Calculations on open-framework Si (Si24) in Cmcm (-3% (100) biaxial strain) with PBE (remark: doubtful: the gap is so narrow that the bands may be inverted) yield a directionally averaged hole effective mass (harmonic mean) of 0.299 m_0. Experiment gives unstrained Si (Fd-3m) a hole mass of 0.49 m_e (300 K).